DFT results

r²SCAN predicts that the Al-Mn complex formed by replacing two Cu atoms with one Al and one Mn in Cu [Fm3̄m] (4.40 Å pair in a 108-site cell, parent sites 4.37 Å apart, 2 host atoms common to both first shells) has a change in the relaxation volume on pairing of -0.2 Å³, a largest displacement of a host atom of 0.04 Å, a Bader charge of Al of 1.76 e, a shortest Al-Cu distance of 2.54 Å, a displacement of Al off the lattice site of 0.01 Å and a Bader charge of Mn of 0.72 e. r²SCAN gives the Cu-N pair (Cu on Al's site and interstitial N) in Al [Fm-3m] (108-site supercell, 4.36 Å apart, sharing 1 host neighbour, N beside 4 Al) a change in the relaxation volume on pairing of 0.6 Å³, a largest displacement of a host atom of 0.16 Å, a Bader charge of Cu of -0.81 e, a shortest Cu-Al distance of 2.70 Å, a displacement of Cu off the lattice site of 0.04 Å and a Bader charge of N of -2.46 e.